Computed values

Calculations on interstitial He at the prismatic ⟨a⟩ edge dislocation in Co (P63/mmc) (Burgers vector 1/3⟨11-20⟩, line along [0001], glide plane (1-100), one defect per 8.2 Å of line) with RPBE (remark: an electronic state is unsure) yield a Löwdin charge on He at the dislocation core of 0.05 e.